compound	system	theory	remark	result
amorphous InGaZnO_x (In/Ga/Zn molar ratio 3/1/2)	O atom (of a hydroxyl; neighbours Zn at 2.09 Å (which has 4 O), In at 2.20 Å (5 O), In at 2.33 Å (6 O); H at 0.984 Å; 0.98 Å from the defect) at interstitial H (charge -1; as a hydroxyl; nearest metals Zn at 2.3 Å, Zn at 2.5 Å, In at 2.8 Å, In at 2.8 Å and Zn at 2.9 Å)	LAK ΔSCF on r2SCAN geometries	a learned potential made the glass; it may ionize in a larger cell; metals trap two of the electrons, and in HSE06 such forms are almost never as stable as charge +1; without the cell's charged background, about 0.2 eV higher per unit of positive charge	core-level O 1s binding-energy shift (relative to its element's mean in the defect-free film) 2.12 eV
dissociation of adsorbed Mo(NH)(OH)Cl into adsorbed Mo(NH)(OH) and Cl on Mo/N-terminated β-Mo2N(001)	-	optB88-vdW//rev-vdW-DF2	the same calculation in rev-vdW-DF2 missed its lab check	activation barrier from the adsorbed reactant 0.09 eV
Ga2O3 in the amorphous state	Ga atom (bonded to 4 O; 2.65 Å from the defect) at interstitial H (charge -1; as a hydroxyl; nearest metals Ga at 2.5 Å, Ga at 2.5 Å, Ga at 2.6 Å, Ga at 2.7 Å and Ga at 2.7 Å)	LAK on r2SCAN geometries	such values missed their lab check; a learned potential made the glass; metals trap two of the electrons, and in HSE06 such forms are almost never as stable as charge +1; includes a lasting rearrangement of the glass; the sign means little, as η is near 1	quadrupole coupling C_Q of ⁷¹Ga -12.0 MHz
gaseous Zn(acac)2⁺	doublet, cation of: bis(acetylacetonato)zinc	ωB97X-D3(BJ)	-	Hirshfeld charge on the Zn atom 0.59 e; least positive Hirshfeld charge on one acetylacetonato ligand -0.14 e; most positive Hirshfeld charge on one acetylacetonato ligand 0.54 e; Hirshfeld spin population on the Zn atom 0.01; lowest Hirshfeld spin population on one acetylacetonato ligand 0.00; highest Hirshfeld spin population on one acetylacetonato ligand 0.99
GaP	C substitutional on Ga (CGa), charge +1, no free-carrier scattering, 1e20 defects/cm³	r2SCAN + T-matrix and Boltzmann transport	this method missed its lab check on dopants that give free carriers; the defect's scattering is probably a little low	lattice thermal conductivity at 300 K (free paths limited by boundaries to 20 nm) 6.38 W/(m K); lattice thermal conductivity at 300 K (free paths limited by boundaries to 100 nm) 14.7 W/(m K); lattice thermal conductivity at 300 K (free paths limited by boundaries to 1000 nm) 33.2 W/(m K)
isolated neutral S–La diatomic system	lowest electronic state found, relative to the separate atoms	scalar-relativistic CCSD(T)	not checked against measurements	interaction energy (0.4 Å apart) 2899.3 eV; interaction energy (0.45 Å apart) 2106.4 eV; interaction energy (0.5 Å apart) 1576.3 eV; interaction energy (0.6 Å apart) 913.5 eV; interaction energy (0.7 Å apart) 549.9 eV; interaction energy (0.8 Å apart) 355.1 eV
Y,Ta-codoped polar orthorhombic Hf0.5Zr0.5O2 (Pca2₁) with 6.25% Y and 6.25% Ta on the cation sites	stress-free, one quasi-random Hf14Zr14Y2Ta2O64 cell, single domain, axis 1 the long one and 3 along the polarization as counted from fluorite	r2SCAN+rVV10	not checked against measurements	piezoelectric constant d33 -2.5 pm/V; piezoelectric constant d31 -2.8 pm/V; piezoelectric constant d32 -2.3 pm/V; piezoelectric constant d15 -2.6 pm/V; piezoelectric constant d24 7.8 pm/V; piezoelectric constant d33,f of a clamped film (along c) -4.12 pm/V
reduced-density amorphous InGaZnO4 (ρ = 4.75 g cm⁻³)	Zn atom (bonded to 4 O at 1.88 to 2.03 Å), defect-free, quenched sample 6	r2SCAN with semicore states	such values missed their lab check; a learned potential made the glass; the sign means little, as η is near 1	quadrupole coupling C_Q of ⁶⁷Zn -17.1 MHz
HfO2:Si (Pca2₁, Si on 6.25% of cation sites)	(111) film at 0% biaxial strain, one quasi-random Hf30Si2O64 cell, uniform polarization reversal through the tetragonal structure	r2SCAN+rVV10	the tetragonal structure is distorted	volume per cation site (at the transition state) 33.28 Å³; computed band gap (at the transition state) 4.83 eV
gaseous GeF3(OH)⁻	doublet, anion of: trifluoro(hydroxy)germane	ωB97X-D3(BJ)	-	zero-point energy 0.535 eV; lowest harmonic wavenumber 146 cm-1; highest harmonic wavenumber 3877 cm-1
(0001) surface of β-Si3N4 carrying 6.0 fluorine atoms and 6.0 NH groups per nm², following HF adsorption to a coverage of 1.3 nm⁻²	1.50 nm² cell	r2SCAN+rVV10	a rebuilt layer, which a real surface needn't reach	mean Bader charge (added F bonded to 1 Si) -0.88 e; mean F-Si bond length (added F bonded to 1 Si) 1.590 Å
magnesium interstitial in amorphous hydrogenated silicon, 10 at.% hydrogen	charge +1, Fermi level at mid-gap, mean over cells' lowest sites	r2SCAN	not checked against measurements; a learned potential made the glass; charge or spin leaves the guest in some cells; the glass settled further in some cells	solution energy (against bulk Mg) 0.19 eV; solution energy (against a free Mg atom) -1.52 eV
the reaction SiI3OC(CH3)(CHC(CH3)(O))* → SiI2OC(CH3)(CHC(CH3)(O))* + I* on Si-terminated CoSi2(111)	-	rev-vdW-DF2	-	Si-I distance in the transition state (breaking bond) 2.73 Å; magnitude of the transition state's imaginary frequency (rigid slab) 58 cm-1; net Bader charge on the adsorbate in the transition state -1.34 e; zero-point correction to the forward barrier -0.02 eV
adsorbed SiCl4 on clean GaAs(110)	coverage 0.74 per nm², intact	r2SCAN+rVV10	this method missed its lab check; at best metastable, as a reacted form is lower in r2SCAN+rVV10	adsorption energy (negative if bound) -0.47 eV
solid Al(C3H9As)Br3 (C3H9As has SMILES C[As](C)C)	molecular crystal, space group P21/m, 2 formula units per primitive cell, hypothetical packing copied from the Ga analogue	r2SCAN-D4//rev-vdW-DF2	the same calculation in rev-vdW-DF2 missed its lab check on differences between like compounds	static sublimation energy (no vibrations) 95.0 kJ/mol; sublimation enthalpy at 298 K 90.5 kJ/mol; D4 dispersion part of the static sublimation energy 45.7 kJ/mol
(010)-oriented monoclinic ZrO2 between two (001)-oriented TiN electrodes	O atom (bonded to 2 Zr at 1.94 to 2.10 Å with an angle of 112°; 4.4 Å into the monoclinic ZrO2(010) from the electrode's outer plane) in a stack	r2SCAN	one small model of the interface; the stack has a lower, rebuilt form; the stack's own moments are left out	Bader charge of O (ground state) -1.27 e